Computed values

tetragonal YCoGe (space group P4/nmm, #129) by r2SCAN+rVV10 -> density of states within about 0.4 eV of the Fermi level 0.787 states/eV per atom
tetragonal Ba2SrGa (space group P4/mmm, #123), Rb_Ba defect, sublattice concentration 1/16 by hybrid DFT (HSE06) (remark: doubtful: it includes the strain energy of another functional's geometry) -> substitution energy 0.99 eV
tetragonal Ta3Ru4Al (space group P4/mmm, #123), (110)-oriented surface, 8.6 Å thin film by DFT (r2SCAN) -> density of states within about 0.2 eV of the Fermi level 0.545 states/eV per atom
2H-tungsten diselenide by HSE06+D3(BJ) -> computed band gap 1.50 eV [experiment: band gap 1.2 eV (n-type)]
hexagonal ZrAgAl (space group P-6m2, #187) by MS-B86bl (remark: doubtful: it includes the strain energy of another functional's geometry) -> energy of formation -0.37 eV per atom
hexagonal V2WMoS8 (space group P-6m2, #187) by r2SCAN+D3(BJ)-ATM -> density of states within about 0.4 eV of the Fermi level 0.175 states/eV per atom, spin polarisation near the Fermi level -56.73 %, largest spin moment on one atom 0.952 μB
tetragonal Sr2Au2Bi (space group P4/mbm, #127) by optB88-vdW -> density of states within about 0.4 eV of the Fermi level 0.523 states/eV per atom
ε-FeSi-type nickel monosilicide, Bi_Ni defect, sublattice concentration 1/16 by PET-OMat-S (machine-learned potential) -> substitution energy 5.03 eV
tetragonal CeCuOS (space group P4/nmm, #129), S_i^0 defect, 32-atom supercell, referenced to the pure elements by SevenNet-l3i5 (machine-learned potential) -> defect formation energy 0.99 eV
monoclinic Hf2Ti2SnS10 (space group C2/m, #12), free-standing 2D crystal, 1-layer-thick film by HSE12s -> computed band gap 1.55 eV
trigonal Ca2NiC2 (space group P-3m1, #164), v_Ni^0 defect, 30-site supercell by TASK -> density of states within about 0.4 eV of the Fermi level 0.388 states/eV per atom
triclinic Sn3S3Se2Te (space group P1, #1), I_Te defect, sublattice concentration 1/4 by r2SCAN+D3(BJ) -> substitution energy -0.63 eV
Mg3ZnO4 (space group C2/c), Cu substituting for Zn, 1 in 4 by hybrid DFT (HSE06) -> computed gap between filled and empty levels 2.978 eV, net spin moment of the cell 1 μB, largest spin moment on one atom 0.755 μB
MgCd2STe2 (space group Cm) by r2SCAN+D3(BJ)-ATM -> energy of formation -0.82 eV per atom
WMn2 (space group Fd-3m), neutral W-on-Mn antisite, 24-atom cell, W-rich by LAK (remark: doubtful: it includes the strain energy of another functional's geometry) -> defect formation energy 1.43 eV
trigonal ScMnGe (space group P31m, #157), v_Sc^0 defect, 27-site supercell by DFT (r2SCAN) -> density of states within about 0.4 eV of the Fermi level 0.678 states/eV per atom, spin polarisation near the Fermi level -28.81 %, net spin moment of the cell 32.95 μB, largest spin moment on one atom 3.924 μB
cubic YAl (space group Pm-3m, #221), (110)-oriented surface, 12.6 Å thin film by hybrid DFT (HSE06) -> density of states within about 0.2 eV of the Fermi level 0.333 states/eV per atom
trigonal BaMgAg2In2 (space group P-3m1, #164), Pb_In defect, dopant: Pb, 12.5% by DFT (r2SCAN) -> density of states within about 0.4 eV of the Fermi level 0.468 states/eV per atom
hexagonal Sc4SnC2Se (space group P-6m2, #187), (11-20)-oriented surface, 5.1 Å thin film by DFT (PBEsol) -> electron affinity 3.47 eV
tetragonal Li4IrO5 (space group I4/m, #87), (100)-oriented surface, 9.9 Å thin film by DFT (r2SCAN) -> mean distance to the nearest neighbour 1.887 Å, distance between the film's outermost nuclei 10.46 Å, shortest distance between two atoms 1.793 Å
orthorhombic Ti6VRh5 (space group Cmmm, #65), (010)-oriented surface, 19.3 Å thin film by DFT (r2SCAN) -> work function 4.42 eV
IrAl6Si2 (space group P-62m), (10-10) surface, 17.3 Å film by r2SCAN+SOC -> density of states within about 0.2 eV of the Fermi level 0.196 states/eV per atom
hexagonal Ba4Ta2O9 (space group P63/m, #176), Cd_Ta defect, sublattice concentration 1/4 by DFT (r2SCAN) -> net spin moment of the cell 3 μB, largest spin moment on one atom 0.613 μB
orthorhombic YTaIr2Sb2 (space group Pmn21, #31) by r2SCAN+rVV10 (remark: doubtful: it includes the strain energy of another functional's geometry) -> energy of formation -0.88 eV per atom
γ-ZrH (space group P42/mmc), (101) surface, 8.1 Å film by DFT (LDA) -> density of states within about 0.2 eV of the Fermi level 0.824 states/eV per atom
scheelite-type barium tungstate, Bi_W defect, sublattice concentration 1/4 by r2SCAN+rVV10 -> net spin moment of the cell 1 μB, largest spin moment on one atom 0.263 μB
tetragonal Ba2CdH6 (space group I4/mmm, #139), v_H^0 defect (2-fold site), 36-atom supercell, referenced to the pure elements by SevenNet-0 (machine-learned potential) -> defect formation energy -0.34 eV
Ir2NiGe4, slab cut parallel to the (001) plane, thickness t ≈ 11 Å (ordered-cell indices), Ru substitution at the outermost Ir sites by DFT (PBEsol) -> mean distance to the nearest neighbour 2.381 Å, height between the outermost atoms 8.752 Å, distance from a replaced site to the nearest atom of the rest of the film 2.432 Å
hexagonal LaPtSb (space group P63mc, #186), v_Sb^0 defect, 24-atom supercell, referenced to the pure elements by DFT (PBEsol) -> defect formation energy 3.41 eV
CoAsP (space group P21/c) by DFT (PBEsol) -> energy of formation -0.54 eV per atom
ZrCo2P2 (space group I4/mmm) by hybrid DFT (HSE06) -> computed band gap 0.00 eV
orthorhombic ordered InP0.75As0.25 (space group I212121, #24) by hybrid DFT (HSE06) -> computed widest gap near the Fermi level 1.105 eV, computed gap between filled and empty levels 1.105 eV